Crystal  Symmetry  Case  Method  Remark  Result
HfO₄Zr  Pc  S_{O}, on the O site with 2 Hf + 1 Zr neighbours at a mean 2.11 Å, net spin 0 μB at charge +4 and 1 μB at charge +3, in a metastable form at charge +4  HSE  it has rearranged away from the named sites; one charge is never the lowest (negative U); the host also self-traps holes; such barriers missed their lab check, and real ones can be far lower  classical hole capture barrier at charge +3 from the configuration coordinate diagram 0.01 eV; Marcus barrier for hole capture in charge state +3 0.00 eV
beta-Ga2O3  C2/m  Sn on Ga's site next to a vacancy of O, on the Ga site with 4 O neighbours at a mean 1.84 Å and the O site with 3 Ga neighbours at a mean 1.91 Å, net spin 1 μB at charge +2 and 0 μB at charge +1, in a metastable form at charge +2  HSE  one charge is never the lowest (negative U); the pair isn't bound at some charges; the host also self-traps holes; such barriers missed their lab check, and real ones can be far lower  classical hole capture barrier at charge +1 from the configuration coordinate diagram 0.01 eV; Marcus barrier for hole capture in charge state +1 0.01 eV
hexagonal La2O3  P-3m1  Sn on La's site, net spin 0 μB at charge -1 and 1 μB at charge -2, in a metastable form at charge -1  r²SCAN  one charge is never the lowest (negative U); one charge would lose its carrier to a band; from an extrapolated curve; such barriers missed their lab check, and real ones can be far lower  classical thermal barrier for electron capture from the 1D configuration-coordinate model, starting charge state -1 0.46 eV; Marcus electron-capture barrier, q = -1 0.39 eV
β-N₄Si₃  P6₃/m  Vac_{N}-O_{N} pair, on the N site with 3 Si neighbours at a mean 1.73 Å and the N site with 3 Si neighbours at a mean 1.74 Å, net spin 0 μB at charge +2 and 1 μB at charge +1, in a metastable form at charge +2  HSE  one charge is never the lowest (negative U); the pair isn't bound at some charges; from an extrapolated curve; such barriers missed their lab check, and real ones can be far lower  classical thermal barrier for electron capture from the 1D configuration-coordinate model, starting charge state +2 1.75 eV
4H-CSi  P6₃mc  Al_{Si}-Al_{Si} pair, on the hexagonal site of Si and the hexagonal site of Si, net spin 1 μB at charge -1 and 0 μB at charge -2  HISS  the pair isn't bound at some charges; such barriers missed their lab check, and real ones can be far lower  classical thermal barrier for electron capture from the 1D configuration-coordinate model, starting charge state -1 1.88 eV; Marcus barrier for hole capture in charge state -2 0.18 eV
cubic In₂O₃  -  Pd_{In}, on the In site with 6 O neighbours at a mean 2.18 Å, net spin 0 μB at charge +1 and 1 μB at charge 0  HSE  such barriers missed their lab check, and real ones can be far lower  classical thermal barrier for electron capture from the 1D configuration-coordinate model, starting charge state +1 0.16 eV
anatase TiO2  I41/amd  N on O's site, net spin 1 μB at charge +6 and 0 μB at charge +5, in a metastable form at charge +5  DD-r2SCAN  it has rearranged away from the named sites; one charge is never the lowest (negative U); an unsure charge correction; the host also self-traps holes; from an extrapolated curve; such barriers missed their lab check, and real ones can be far lower  classical hole capture barrier at charge +5 from the configuration coordinate diagram 0.01 eV
sapphire (Al₂O₃)  -  Li_{Al}, net spin 1 μB at charge -1 and 0 μB at charge -2  HSE  the carrier changes its orbital on the way; from an extrapolated curve; such barriers missed their lab check, and real ones can be far lower  classical hole capture barrier at charge -2 from the configuration coordinate diagram 0.03 eV
m-HfO₂  -  Lu_{Hf}-Lu_{Hf} pair, net spin 1 μB at charge +1 and 0 μB at charge 0  HISS  the host also self-traps holes; from an extrapolated curve; such barriers missed their lab check, and real ones can be far lower  classical hole capture barrier at charge 0 from the configuration coordinate diagram 0.03 eV; Marcus barrier for hole capture in charge state 0 0.03 eV
diamond cubic Si  -  Cᵢ-Au_{Si} pair, net spin 1 μB at charge 0 and 0 μB at charge -1  HISS  the spin is unsure; the same atoms are lower as another defect; may be a broken-symmetry spin state; from an extrapolated curve; such barriers missed their lab check, and real ones can be far lower  classical thermal barrier for electron capture from the 1D configuration-coordinate model, starting charge state 0 0.74 eV